Computed values

| Compound | Space group | Case | Functional | Result |
|---|---|---|---|---|
| TaW2Mo | Immm | neutral antisite W on the Ta sublattice (W_{Ta}), 36-atom host supercell | DFT-PBEsol | density of states within about 0.4 eV of the Fermi level 0.431 states/eV per atom |
| Ba2NiO4 | Fmmm | - | PBEsol+DMFT | largest lasting moment of a d shell in the paramagnet 0.181 μB; largest instantaneous moment of a d shell 1.236 μB; mass enhancement of the quasiparticles 1.210 |
| FeNiSnO4 | Imma | Cu on the Fe site (Cu_{Fe}), 1 in every 4 substituted | DFT-r2SCAN | substitution energy 0.8 eV |
| Mo5Ge3C | P63/mcm | W on the Mo site (W_{Mo}) (8-fold site), 1 in every 20 substituted | DFT-r2SCAN | lattice constant a 7.417 Å; lattice constant c 5.303 Å; mean distance from the doped site to its 8 nearest neighbours 2.631 Å; change in volume per atom 0.049 % |